Compound & Space group & Method & Volume [Å³ per atom] \\
\hline
cubic Ba-Ag compound Ba$_{4}$Ag & Pm-3m & r2SCAN & 59 \\
monoclinic ordered Sr$_{0.25}$Ca$_{0.75}$Ag$_{2}$ & Cm & r2SCAN & 24 \\
orthorhombic Ag-Cu-Bi compound AgCu$_{2}$Bi & Pmmn & r2SCAN & 18 \\
tetragonal Ca-Ir-Al compound CaIr$_{2}$Al$_{3}$ & P4/mmm & HISS & 16 \\